{"compound": "α-Zn3P2", "system": "+1.2% uniaxial strain along [001]", "method": "r2SCAN", "electron band mass [m0]": 0.20}
{"compound": "high quartz (SiO2)", "system": "+2.4% uniaxial strain along [0001]", "method": "M05-2X", "computed bandgap energy [eV]": 10.65, "observed": "unstrained SiO2 (phase not stated): band gap = 9.0 eV (300 K)"}